Simulation summary

Compound & Space group & System & Functional & Surface energy [J/m²] \\
\hline
Al$_2$FeReTa$_2$ & Cmcm & (010) facet & r2SCAN & 2.38 \\
La3InTe2 & Cmcm & (101) surface & r²SCAN+rVV10 & 0.72 \\